Computed values

| Crystal | Space group | Case | Method | Calculated VBM–CBM gap [eV] |
|---|---|---|---|---|
| Mg₄SSe₂Te | P-4m2, #115 | uniaxial [110] strain of +1.6% | DFT (LDA) | 1.8 |